Calculated properties

Q: What does DFT (r2SCAN) give for Ga₅CoSc in P4/mmm, no. 123?
A: The density is 6.81 g/cm³, the energy above competing phases is -22 meV/atom, the cohesive energy is 3.71 eV/atom and the states at Fermi level is 0.29 per eV per atom.

Task: estimate the DFT (r2SCAN) result for In₂C₃N₆ in R3̄c, no. 167.
Answer: density 3.74 g/cm³, energy above competing phases -2 meV/atom and cohesive energy 5.16 eV/atom

Q: What does r2SCAN+U give for FeCr2O4 in Cmcm?
A: The density is 5.54 g/cm³ and the energy above competing phases is 117 meV/atom.
As measured, FeCr2O4 (spinel, Fd-3m) has a density of 5.054 g/cm³ (X-ray).

Task: estimate the r2SCAN+rVV10 result for LiTlBa₂Mg₄W₂O₂₄P₄ in C2, no. 5.
Answer: density 5.23 g/cm³, energy above competing phases 50 meV/atom and cohesive energy 5.70 eV/atom

Task: estimate the DFT (r2SCAN) result for Mn2NiSi in F-43m.
Answer: density 6.80 g/cm³, energy above competing phases 124 meV/atom, cohesive energy 4.24 eV/atom and states at Fermi level 0.61 per eV per atom

Task: estimate the DFT (r2SCAN) result for Mo₃Si₄ in I4/mmm, no. 139.
Answer: density 6.94 g/cm³, energy above competing phases 34 meV/atom, cohesive energy 5.49 eV/atom and states at Fermi level 0.24 per eV per atom

Task: estimate the DFT (r2SCAN) result for Ti₂Pt₂Li₂O₉ in P3̄c1, no. 165.
Answer: density 6.83 g/cm³, energy above competing phases 29 meV/atom and cohesive energy 5.33 eV/atom

Task: estimate the r2SCAN+rVV10 result for AlGeS₃ in R3̄, no. 148.
Answer: density 3.28 g/cm³, energy above competing phases 44 meV/atom and cohesive energy 4.17 eV/atom